* clean Ir(111), surface Ir atom (bonded to 9 Ir, and to Ti of the adsorbate; 0.1 Å above the adsorbate-free surface's top heavy atom) beside intact adsorbed TiBr4, coverage = 0.98/nm2: r²SCAN on r²SCAN+rVV10 geometries Q<sub>Bader</sub> of Ir (ground state) -0.37 e, Ir Bader charge (core-hole state, incl. hole charge) -0.49 e